With rev-vdW-DF2, we obtain for 8-layer 3R-MoSe2 (AbA BcB CaC AbA BcB CaC AbA BcB) (stacking order: bottom → top, anions: uppercase) (remark: not checked against measurements) an average electrostatic potential at the atoms of layer 8 relative to those of layer 7 (layers numbered from the bottom) of -63.9 mV.
Calculations on a regular In-O bond near the interface of amorphous HfO2 on amorphous InGaZn4O7 (0.7 Å into the amorphous InGaZn4O7 from interface 2, total charge 0, reaction: among the atoms of In-O + H2O, a step that breaks Zn-O, O-Hf, Hf-O, Hf-O and O-H and forms In-O, Zn-O, Hf-O and O-H) with RPBE (remark: one path at one site in one model; a more direct path may be much lower; not checked against measurements) yield a transition-state energy relative to the isolated neutral site and gas-phase H2O of 1.08 eV.
Calculations on a regular O atom near the interface of amorphous Al2O3 on bixbyite In2O3(001) (3.1 Å into the amorphous Al2O3 from interface 2, total charge +1, reaction: O-H → H on another O, sought towards the channel's middle) with HISS (remark: one path at one site in one model; may include a change elsewhere in the stack; the products have a lower arrangement; not checked against measurements) yield a barrier height for the reverse reaction of 0.71 eV and a ΔE = E_final − E_initial of 0.02 eV.
Calculations on the reaction N-H* + MoCl5 → N-MoCl4* + HCl at a full inhibitor layer of methanesulfonic acid (bound by MeSO3H + NH2* → CH3SO3* + NH3; 3.4 per nm²), less one molecule per cell, on NH2/NH-terminated amorphous Si3N4 (4.3 NH2/nm², 4.3 NH/nm²) (surface cell area 1.16 nm²) with HSE06-D3(BJ)//r2SCAN+rVV10 (remark: not checked against measurements; its edge-sharing tetrahedra may be unusually reactive; one patch of a glass that a learned potential made; the slab has a lower form) yield an ETS − E(separated reactants) of -0.69 eV, a ΔE‡ (from the adsorbed state) of 0.50 eV, an increase in TS energy caused by the inhibitor, relative to the uninhibited surface, each at its best site of 0.57 eV, an adsorbed-product state energy with respect to the isolated reactants of -1.21 eV and a reaction energy between isolated reactants and isolated products of 0.10 eV.
With rev-vdW-DF2, we obtain for an ordered monolayer of the phosphonic acid C10H6F17O3P (R-PO(OH)2 → RPO3H* + H*, R = 1H,1H,2H,2H-perfluorodecyl, H* on a surface anion) on unfunctionalized Cu2O(111) (1.61 molecules per square nanometre, with 1 in the computational cell) (remark: a non-stoichiometric surface may be more stable; protons moved, so the layer isn't quite the equation's product; includes a rearrangement of the surface) a n(gauche) for the tail bonds of 1 per cell, an average number of bonds to the surface of 1 per molecule and an adsorbate–substrate bond distance r(O–Cu) of 1.85 angstrom.
With PBEsol on r2SCAN geometries, we obtain for iridium in place of an tantalum atom in amorphous Ta75Si25 (sample mean, one value per site) (remark: not checked against measurements; a learned potential made the glass; sites were chosen for an easy hop of the host's atom) a binding energy to a neighboring Ta vacancy (positive = attractive) of 0.00 eV, a vacancy-mediated migration barrier into an adjacent Ta vacancy of 1.20 eV and a ΔQ relative to Ta self-diffusion (ΔEm − Eb, vacancy mechanism, Eb > 0 for attraction) of 0.80 eV.
Calculations on gaseous SiFCl (name: chlorofluorosilylene) with CCSD(T)//ωB97X-D3(BJ) (remark: not checked against measurements) yield an EA (vertical) of 0.51 eV and an anion vertical detachment energy of 0.98 eV.
With r2SCAN+rVV10, we obtain for polar orthorhombic (Pca21) Hf0.5Zr0.5O2 with In on 12.5% of the cation sites and Nb on 12.5% of the cation sites (stress-free, one quasi-random Hf12Zr12In4Nb4O64 cell) a calculated density of 7.905 g/cm³ and an effective polar optical phonon frequency of 300 1/cm.
Calculations on one He atom in B/P co-doped amorphous silica (3 B and 2 P per 14 Si, Si28B6P4O75 supercell) (transition-state geometry, one cell's bottleneck, ring composition 5 Si, 1 B, 1 P, 7 O, center 2.16 Å from the nearest unperturbed host atom, shortest guest–host distance 2.31 Å (He–O)) with r2SCAN+rVV10 (remark: the glass is a bond-switching model) yield a harmonic wavenumber ν̃ of the highest-frequency guest mode in a rigid glass matrix of 420 1/cm and a 2nd highest harmonic frequency of the guest (host atoms fixed) of 230 1/cm.
With harmonic transition-state theory on rev-vdW-DF2, we obtain for loss of one F atom from adsorbed SiClF3 to the surface, forming SiClF2* and F*, on Si-terminated TiSi2 (C54) (111) (remark: this method missed its lab check on barriers; DFT didn't follow the whole path) a log10 of the forward rate constant in s⁻¹ at 200 °C of 3.6, a log10 of the forward rate constant in s⁻¹ at 300 °C of 5.0, a log10 of the forward rate constant in s⁻¹ at 400 °C of 6.0, a log10 of the reverse rate constant in s⁻¹ at 300 °C, per site at unit coverages of 3.0 and a log10 of the reactive sticking probability at 300 °C of -8.8.
With B2GP-PLYP-D3(BJ)//ωB97X-D3(BJ), we obtain for the gas-phase ion-pair formation e⁻ + RhF5 → RhF4⁺ + F⁻ + e⁻ (remark: not checked against measurements; a ground state's spin is unsure) a thermochemical reaction threshold ΔE(0 K) of 10.40 eV.
With ωB97M-V//r2SCAN+rVV10, we obtain for HexSH adsorbed on hydroxylated anatase TiO2(001), with 4.7 terminal OH per nm² (coverage 0.78 per nm², intact) (remark: not checked against measurements; the real surface's reconstruction is left out) an Ead (negative values indicate attraction to the surface) of -0.96 eV.
With r2SCAN on r2SCAN+rVV10 geometries, we obtain for a Br atom (bonded to Si; one of 2 alike) of intact adsorbed SiBr4 on clean (110)-oriented RuAl surface (adsorbed at an areal density of 1.00/nm²) (remark: at best metastable, as a reacted form is lower) a ground-state QTAIM charge of Br of -0.64 e.
With HSE06+rVV10 on r2SCAN+rVV10 geometries, we obtain for isolated Nb atom on substrate-free 1H-MoS2 single layer with a through-thickness S divacancy, one S atom missing from each face at the same lateral site (adatom binding site, substrate supercell of 79 atoms) a HOMO energy referenced to vacuum at the atom-bearing face of -5.45 eV and a lowest unoccupied level relative to vacuum on the atom side of -4.32 eV.
Calculations on the band of the antisymmetric C-H stretch of CH3 bonded to O (16 modes per cell) on (101) facet of SiO2 (α-cristobalite) terminated by OCH3 at an areal density of 4.9 nm⁻² (1.6 nm² surface cell) with r2SCAN+rVV10 yield a mean length of the bonds involved in the stretch of 1.093 angstrom and a Cartesian interatomic force constant along the bond of 29.9 eV/Å².
With transition-state theory on optB88-vdW//r2SCAN+rVV10, we obtain for the reaction SiMe2(tBu)(NMe2) → SiMe2(tBu)* + NMe2* (SiMe2(tBu)(NMe2) = (tert-butyl)(dimethylamino)dimethylsilane) on bare TiN(100) (1.16 nm² cell, gas at 10 Pa) (remark: r2SCAN+rVV10 missed its lab check on sticking probabilities) an activation energy for reaction out of the adsorbed state from the Arrhenius equation at 250 °C of 1.54 eV, a log10 k_fwd (k_fwd in s⁻¹, adsorbed reactant) at 250 °C of -1.9, a lg(k_rev/s⁻¹), T = 250 °C of 1.8 and a log10 of the one-way (forward) rate per site in s⁻¹ at 250 °C, with no reverse reaction of -8.0.